DFT results

LiTi6Nb3O20 in Cmm2 | r²SCAN with independent particles and HSE06's gap | ion-clamped dielectric constant within the independent-particle approximation (IPA): 5.66 | Abbe number: 17.4 | polarization-dependent absorption edge shift: 0.11 eV | α(589 nm): 0.00 per μm
AlMo3Zr2 in No. 194 | r²SCAN | net spin moment: 0.0 Bohr magnetons per atom